PW91 run on GeHfSiO6 [P1] (remark: doubtful: it includes the strain energy of another functional's geometry) finished: mixing energy relative to GeSi2O6 and GeHf2O6 in the C2 structure = 6.351 meV/atom